DFT results

Crystal, System, Method, Remark, Result
"AlN, layered hexagonal, buckling suppressed by constraint, cation-site dopants In (16.7%) and La (16.7%)", "fully relaxed, single Al32In8La8N48 SQS", r²SCAN, not checked against measurements, lattice parameter a 3.490 Å; lattice constant c 4.810 Å
perovskite modification of KNbO3, "(110) epitaxial film at a biaxial misfit strain of +2%, P1 phase, pseudocubic axes chosen so that a ≤ b", PBEsol, not checked against measurements; functionals give different space groups; one mode may be slightly unstable, lattice parameter a 4.013 Å; lattice parameter b 4.025 Å; lattice parameter c 4.085 Å; formula unit volume Vfu 65.94 Å^3; average cation–anion–cation bond angle between linked octahedra 170.5 deg; largest cell-angle deviation Δθ_max from 90° 1.9 deg